Simulation summary

- HfTi3Sb2As2 (P3m1): r²SCAN K0 114 GPa